First-principles data

tetragonal ThOTe (P4/nmm, No. 129)
functional: r2SCAN
crystallographic density D_x: 8.52 g/cm^3
energy above the lowest-energy combination of other phases: -92 meV atom⁻¹
energy of cohesion: 6.57 eV per atom
lab value: density 9.72 g/cm³ (PbFCl type, X-ray density, X-ray diffraction)

CaPtAl6 (P4/mmm)
functional: PBE
magnetic moment per atom: 0.00 Bohr magnetons per atom

CaPd2Zn3 (P6/mmm)
functional: r2SCAN
crystallographic density D_x: 7.19 g/cm^3
energy above the lowest-energy combination of other phases: -38 meV atom⁻¹
energy of cohesion: 3.05 eV per atom
total density of states (TDOS) at E_F: 0.39 per eV per atom

monoclinic TlMo2TcTe3 (P2_1/m, No. 11)
functional: r²SCAN+rVV10
ΔH_f: -0.28 eV per atom

tetragonal CsAuH3 (P4_2/mnm, No. 136)
functional: r²SCAN+rVV10
crystallographic density D_x: 6.24 g/cm^3
energy of cohesion: 2.58 eV per atom

antiperovskite Sr3SnO (Pm-3m)
functional: r²SCAN+rVV10
volume per atom: 26.9 Å3/atom

cubic In3Pb (Pm-3m, No. 221)
functional: r²SCAN+rVV10
ΔH_f: 0.02 eV per atom

monoclinic Ba(SCN)2 (C2/m, No. 12)
functional: DD-r²SCANH with spin-orbit coupling
DD-r²SCANH E_g(min. direct) − E_g(fundamental): 0.05 eV

monoclinic BaSbSe2F (P2_1/m, No. 11)
functional: r²SCAN+rVV10
magnetic moment per atom: 0.00 Bohr magnetons per atom

KY(CO3)F2 (Pm)
functional: BEEF-vdW
volume per atom: 16.4 Å3/atom

tetragonal LiMgTcSi (P4/nmm, No. 129)
functional: r2SCAN
remark: the magnetic order is undecided
site magnetic moment (max.): 0.37 μ_B
saturation magnetic polarisation J_s: 0.00 T
absolute spin polarisation at the Fermi level: 0.0 %
FM stabilisation energy against the most favourable competing order: -6 meV per magnetic atom

baddeleyite-type NbON (P2_1/c, No. 14)
functional: DD-r²SCANH with spin-orbit coupling
DD-r²SCANH E_g(min. direct) − E_g(fundamental): 0.14 eV